Calculated properties

compound & space group & functional & remark & result \\
\hline
Pt$_2$CoMn & P4/mmm, #123 & PBEsol+DMFT & not the ground state & largest lasting moment of a d shell in the paramagnet 3.664 μB; largest instantaneous moment of a d shell 3.822 μB \\
RhTa & Pmma, #51 & PBEsol+DMFT & - & largest lasting moment of a d shell in the paramagnet 0.059 μB; largest instantaneous moment of a d shell 1.255 μB; mass enhancement of the quasiparticles 1.034 \\
MnV$_2$Zr & P4/mmm, #123 & PBEsol+DMFT & - & largest lasting moment of a d shell in the paramagnet 0.236 μB; largest instantaneous moment of a d shell 1.934 μB; mass enhancement of the quasiparticles 1.239 \\
W$_2$Ti$_2$C$_3$ & C2/m, #12 & PBEsol+DMFT & - & largest lasting moment of a d shell in the paramagnet 0.000 μB; largest instantaneous moment of a d shell 1.528 μB; mass enhancement of the quasiparticles 1.028 \\